Simulation summary

Task: estimate the LAK on r2SCAN geometries result for an O atom (bonded to 3 In and 1 Zn; 3.55 Å from the defect) at an O vacancy holding two H (charge +2; as one H on metal and a hydroxyl; the missing O was bonded to 2 In and 2 Zn; nearest metals Zn at 1.7 Å, Zn at 1.9 Å, In at 2.9 Å, In at 3.4 Å and Ga at 3.5 Å) in amorphous InGaZnO4 generated with a cooling rate of 270 K/ps (remark: such values missed their lab check; a learned potential made the glass; includes a lasting rearrangement of the glass).
Answer: quadrupole coupling C_Q of ¹⁷O 3.15 MHz